Simulation summary

ordered Hf$_{0.75}$Zr$_{0.25}$O$_{2}$ in C2/c was studied in SevenNet-l3i5 (machine-learned potential), where its aggregate shear-wave velocity V$_{S}$ equals 2.122 km/s and its elastic Debye temperature θ$_{D}$ equals 317.3 K. Ag$_{3}$Ca$_{3}$AsP$_{2}$ in P3 was studied in PBEsol, where its aggregate shear-wave velocity V$_{S}$ equals 2.893 km/s and its elastic Debye temperature θ$_{D}$ equals 354.5 K. Within PBE, B$_{2}$NP in R3m is found to have an aggregate shear-wave velocity V$_{S}$ of 7.743 km/s and an elastic Debye temperature θ$_{D}$ of 1224 K. In experiments on Si (Fd-3m), the transverse speed of sound is 5.41 km/s and the Debye temperature is 645 K (single crystal, 280 K). diamond cubic silicon was studied in Stillinger-Weber (force field), where its aggregate shear-wave velocity V$_{S}$ equals 4.535 km/s and its elastic Debye temperature θ$_{D}$ equals 555.1 K. NbTiCrN$_{3}$ in P$\bar{3}$m1 (ordering with P$\bar{3}$m1 symmetry, 33% of pairs unlike) was studied in PET-OMat-S (machine-learned potential), where its aggregate shear-wave velocity V$_{S}$ equals 4.272 km/s and its elastic Debye temperature θ$_{D}$ equals 663.4 K. Measurements on SiO2 (P41212) find a Debye temperature of 475 K (α-cristobalite, calorimetric, low-temperature limit, approximate). Measurements on SiO2 (amorphous) find a transverse speed of sound of 3764 m/s, or 3.764 km/s (293 K, fused silica). Within PBE+D3(BJ), alpha-cristobalite silica in P4$_{1}$2$_{1}$2 is found to have an aggregate shear-wave velocity V$_{S}$ of 3.996 km/s and an elastic Debye temperature θ$_{D}$ of 548.8 K. Al$_{2}$InAs$_{3}$ in P3m1 was studied in PBEsol, where its aggregate shear-wave velocity V$_{S}$ equals 2.785 km/s and its elastic Debye temperature θ$_{D}$ equals 317.6 K. Within PBE, platinum monogermanide in Pm$\bar{3}$m (remark: doubtful) is found to have an aggregate shear-wave velocity V$_{S}$ of 0.751 km/s. As measured, Pd (Fm-3m) has a transverse speed of sound of 1900 m/s (fcc) and a Debye temperature of 273 K (bulk value, not surface). Within PBE, palladium in Fm$\bar{3}$m is found to have an aggregate shear-wave velocity V$_{S}$ of 2.000 km/s and an elastic Debye temperature θ$_{D}$ of 269.9 K. Within r²SCAN, ordered Sn$_{0.5}$Ge$_{0.5}$ in P$\bar{3}$m1 is found to have an aggregate shear-wave velocity V$_{S}$ of 2.199 km/s and an elastic Debye temperature θ$_{D}$ of 237.2 K. PbCsIClBr in Pmmm was studied in PBEsol, where its aggregate shear-wave velocity V$_{S}$ equals 1.365 km/s and its elastic Debye temperature θ$_{D}$ equals 131.2 K. Al$_{3}$PAsSb in Cm was studied in PBE+D4, where its aggregate shear-wave velocity V$_{S}$ equals 3.299 km/s and its elastic Debye temperature θ$_{D}$ equals 379.7 K. Measurements on ScN (Fm-3m) find a Debye temperature of 721 K. zinc-blende ScN in F-43m was studied in PBE, where its aggregate shear-wave velocity V$_{S}$ equals 3.674 km/s and its elastic Debye temperature θ$_{D}$ equals 502.8 K. Within PBEsol, SnSi$_{5}$ in Imm2 is found to have an aggregate shear-wave velocity V$_{S}$ of 3.995 km/s and an elastic Debye temperature θ$_{D}$ of 469.9 K. InBSb2 in P3m1 was studied in PBEsol, where its aggregate shear-wave velocity V$_{S}$ equals 1.887 km/s and its elastic Debye temperature θ$_{D}$ equals 214.6 K. In the lab, ZrO2 (phase not stated) shows a transverse speed of sound of 3660 m/s (ceramic, sample density 5.70 g/cm3). anatase-type zirconium dioxide was studied in RPBE, where its aggregate shear-wave velocity V$_{S}$ equals 2.958 km/s and its elastic Debye temperature θ$_{D}$ equals 404.9 K. TaVSi$_{2}$ in Pmmm was studied in PBE, where its aggregate shear-wave velocity V$_{S}$ equals 3.170 km/s and its elastic Debye temperature θ$_{D}$ equals 432.8 K. Experiment gives CdS (P63mc) a Debye temperature of 210 K (300 K). Experiment gives CdS (wurtzite, P63mc) a transverse speed of sound of 1.84 km/s. Within PBE, rock-salt CdS in Fm-3m is found to have an aggregate shear-wave velocity V$_{S}$ of 2.419 km/s and an elastic Debye temperature θ$_{D}$ of 293.1 K. Within PBEsol, zinc-blende Si$_{0.5}$Ge$_{0.5}$ in F$\bar{4}$3m is found to have an aggregate shear-wave velocity V$_{S}$ of 3.801 km/s and an elastic Debye temperature θ$_{D}$ of 450.6 K. Within PBEsol, ordered Sn$_{0.25}$Ge$_{0.25}$Si$_{0.5}$O$_{2}$ in Immm is found to have an aggregate shear-wave velocity V$_{S}$ of 5.014 km/s and an elastic Debye temperature θ$_{D}$ of 788.9 K. Measurements on GaP (F-43m) find a transverse speed of sound of 3.75 km/s and a Debye temperature of 446 K (sphalerite). Within GFN1-xTB (tight binding), zinc-blende gallium phosphide is found to have an aggregate shear-wave velocity V$_{S}$ of 3.266 km/s and an elastic Debye temperature θ$_{D}$ of 382.6 K. InScSi$_{2}$O$_{7}$ in C2 was studied in r²SCAN, where its aggregate shear-wave velocity V$_{S}$ equals 4.162 km/s and its elastic Debye temperature θ$_{D}$ equals 609.7 K. ordered Sc$_{0.5}$In$_{0.5}$N in Pmmn was studied in PBE, where its aggregate shear-wave velocity V$_{S}$ equals 4.056 km/s and its elastic Debye temperature θ$_{D}$ equals 581.1 K. Experiment gives HgTe (cubic, F-43m) a Debye temperature of 143 K. NaCl-type mercury telluride (relaxed from R$\bar{3}$m) was studied in PBEsol, where its aggregate shear-wave velocity V$_{S}$ equals 1.396 km/s and its elastic Debye temperature θ$_{D}$ equals 155.6 K.